Calculations on CH3CO adsorbed on Cu(111) with rev-vdW-DF2 yield a shortest bond from adsorbate C to surface Cu of 1.95 Å, a shortest bond from adsorbate O to surface Cu of 2.12 Å, a C-H bond length within the adsorbate of 1.10 Å, a C-C bond length within the adsorbate of 1.50 Å and a C-O bond length within the adsorbate of 1.24 Å.
With r2SCAN+rVV10, we obtain for Zr(NEtMe)4 adsorbed on bare Cu2O(111) (coverage 0.81 per nm², intact) (remark: the surface is metastable, as it has a lower form) a shortest bond from adsorbate C to surface Cu of 2.44 Å, a shortest bond from adsorbate Zr to surface O of 2.22 Å, a shortest bond from adsorbate N to surface Cu of 1.93 Å, a shortest bond from adsorbate H to surface Cu of 1.69 Å, a largest change in Zr-N bond length on adsorption of 0.233 Å and a largest change in C-H bond length on adsorption of 0.076 Å.